Crystal	Space group	System	Functional	Shortest distance between the two Po atoms [Å]
In8PoS7Se4	#1	middle pair	HSE06 hybrid DFT	4.325